DFT results

At the PBEsol ΔSCF on r2SCAN+rVV10 geometries level, an F atom (bonded to Mo; F-Mo 1.85 Å) of intact adsorbed MoF6 on bare α-Al2O3 (0001) substrate (coverage 0.73 per nm²) (remark: not checked against measurements; partly dissociated, with a bond stretched by over 18%; at best metastable, as a reacted form is lower; a bond of the surface opens; less sure, as electrons probably drifted into a level that the hole pulls down; a charge-transfer final state, so the main line may lie higher) shows a core-level F 1s binding-energy shift (relative to F bonded to Mo in gaseous MoF6) of -3.30 eV. At the HSE06 ΔSCF on r2SCAN+rVV10 geometries level, an F atom (bonded to C; one of 5 alike) of intact adsorbed hexafluoroacetylacetone (enol) on bare, unpassivated (-111) surface of the monoclinic polymorph of HfO2 (coverage 0.76 per nm²) (remark: not checked against measurements; at best metastable, as a reacted form is lower) shows a core-level F 1s binding-energy shift (relative to F bonded to C in gaseous Hhfac, 1.35 Å from its heavy neighbour) of -1.04 eV. At the r2SCAN ΔSCF on r2SCAN+rVV10 geometries level, an F atom (in C4F6; bonded to C; F-C 1.37 Å; one of 3 alike) of reacted hexafluorobutadiene (turned into C5H3F6 (with CH3 from the slab, on Si)) on α-cristobalite SiO2(101) with 4.9 Si-CH3 per nm² (coverage 0.61 per nm²) (remark: not checked against measurements; other products may be lower) shows a core-level F 1s binding-energy shift (relative to F bonded to C in gaseous C4F6, 1.31 Å from its heavy neighbour) of -2.74 eV, an initial-state part of the F 1s shift (relative to F bonded to C in gaseous C4F6, 1.31 Å from its heavy neighbour) of -1.87 eV and a final-state (screening) part of the F 1s shift (relative to F bonded to C in gaseous C4F6, 1.31 Å from its heavy neighbour) of -0.87 eV. At the RPBE ΔSCF on r2SCAN+rVV10 geometries level, an F atom (bonded to Si of the surface) of reacted CF3 (split into CF2 (on Si) and F (on Si)) on pristine NiSi(010) in the Pnma setting with b as the smallest lattice parameter (coverage 0.89 per nm²) (remark: not checked against measurements; the thin slab distorts; the surface is metastable, as it has a lower form; other products may be lower) shows a core-level F 1s binding-energy shift (relative to F bonded to H in gaseous HF, after adding the adsorbate-free surface's work function) of -4.90 eV. According to HSE06 ΔSCF on r2SCAN+rVV10 geometries, an F atom (bonded to Mo; accepting an H bond from O; one of 4 alike) of intact adsorbed MoF6 on amorphous InGaZnO4 with 6.9 OH per nm² (coverage 0.86 per nm²) (remark: not checked against measurements; one small patch, and a learned potential made the glass; the surface is metastable, as it has a lower form; at best metastable, as a reacted form is lower; a bond of the surface opens) has a core-level F 1s binding-energy shift (relative to F bonded to Mo in gaseous MoF6) of -3.59 eV. According to PBEsol ΔSCF on r2SCAN+rVV10 geometries, an F atom (in C4F5; bonded to C; F-C 1.31 Å; one of 4 alike) of reacted hexafluorobutadiene (split into C4F5 (on Si) and F (on Si)) on Si(100)-(2×1) with the dangling bond of every dimer atom saturated by one H (coverage 0.85 per nm²) (remark: not checked against measurements; other products may be lower) has a core-level F 1s binding-energy shift (relative to F bonded to C in gaseous C4F6, 1.31 Å from its heavy neighbour) of -1.93 eV. At the r2SCAN ΔSCF on r2SCAN+rVV10 geometries level, an F atom (in C4F4; bonded to C, and to Mo of the surface; one of 2 alike) of reacted hexafluorobutadiene (split into C4F4 (on Mo) and 2 × F (on Mo)) on bare Mo(110) (coverage 0.89 per nm²) (remark: not checked against measurements; other products may be lower) shows a core-level F 1s binding-energy shift (relative to F bonded to C in gaseous C4F6, 1.31 Å from its heavy neighbour, after adding the adsorbate-free surface's work function) of -4.89 eV, an initial-state part of the F 1s shift (relative to F bonded to C in gaseous C4F6, 1.31 Å from its heavy neighbour, after adding the adsorbate-free surface's work function) of -1.21 eV and a final-state (screening) part of the F 1s shift (relative to F bonded to C in gaseous C4F6, 1.31 Å from its heavy neighbour, after adding the adsorbate-free surface's work function) of -3.68 eV. According to r2SCAN ΔSCF on r2SCAN+rVV10 geometries, an F atom (bonded to N; one of 3 alike) of intact adsorbed NF3 on clean Ru(0001) surface (coverage 0.99 per nm²) (remark: not checked against measurements; at best metastable, as a reacted form is lower) has a core-level F 1s binding-energy shift (relative to F bonded to N in gaseous NF3, after adding the adsorbate-free surface's work function) of -4.24 eV, an initial-state part of the F 1s shift (relative to F bonded to N in gaseous NF3, after adding the adsorbate-free surface's work function) of 0.28 eV and a final-state (screening) part of the F 1s shift (relative to F bonded to N in gaseous NF3, after adding the adsorbate-free surface's work function) of -4.52 eV. At the PBEsol ΔSCF on r2SCAN geometries level, Cl on O's site next to F on O's site in monoclinic ZrO2 (space group P21/c) (charge +2, on the O site with 3 Zr at 2.05 to 2.16 Å, atom: F with 3 Zr at 2.16 to 2.43 Å, 4 O at 2.54 to 2.63 Å and 1 Cl at 2.71 Å, part of the defect) (remark: such values missed their lab check, which had only other elements) shows a core-level F 1s binding-energy shift (relative to F on O's site at charge +1) of -0.12 eV.